DFT results

Formula & Space group & Functional & Pd quadrupolar coupling constant C$_Q$ (absolute value) [MHz] & Position of the highest-frequency peak in the palladium NQR spectrum [MHz] & V$_{zz}$(Si) [×10²¹ V/m²] & Quadrupole asymmetry parameter for silicon \\
\hline
Sc$_2$Pd$_2$Si & No. 15 & DFT-r2SCAN & 198 & 56.5 & 1.19 & 0.61 \\